Within r2SCAN meta-GGA, lanthanum-site zinc (Zn<sub>La</sub>) in A-La<sub>2</sub>O<sub>3</sub> (lowest-energy structure taken separately for each charge) (remark: not checked against measurements) is found to have a trace of the relaxation volume tensor for q = -1, E<sub>F</sub> at the VBM of -2.9 Å3, a ΔV<sub>rel</sub> (q = -1, E<sub>F</sub> = E<sub>C</sub>) of -3.2 Å3, a biaxial strain coefficient of the formation energy ((001) plane, tensile strain positive) in charge state -1, Fermi energy at the valence-band maximum of 93 meV/% and a slope of defect formation energy vs. tensile strain, uniaxial stress along [100], charge -1, Fermi level at the valence band edge of 18 meV/%.
Silicon-site ruthenium (Ru<sub>Si</sub>) in zincblende SiC (lowest-energy structure taken separately for each charge) was studied in HSE06 hybrid DFT (remark: not checked against measurements), where its V<sub>rel</sub> (q = 0) equals 5.2 Å3, its biaxial strain coefficient of the formation energy, (001) plane, tensile strain positive, charge state q = 0 equals -100 meV/% and its strain derivative of the defect formation energy under uniaxial tension along [110], charge state 0 equals -53 meV/%.
Within DD-r2SCAN, gallium at a substitutional site adjacent to arsenic at a substitutional site (Ga<sub>Si</sub>–As<sub>Si</sub>) in diamond cubic Si (space group Fd-3m, No. 227) (lowest-energy structure taken separately for each charge) is found to have a V<sub>rel</sub> (q = 0) of 4.8 Å3, a biaxial strain coefficient of the formation energy, (001) plane, tensile strain positive, charge state q = 0 of -38 meV/% and a strain derivative of the defect formation energy under uniaxial tension along [110], charge state 0 of -18 meV/%.
Within r2SCAN (VASP), Pb solute atom at an Ge lattice site, coherent TB on (111), in Ge (space group Fd-3m, No. 227) (in the q = 0 charge state) is found to have a relaxation volume far from the fault of 14.8 Å3.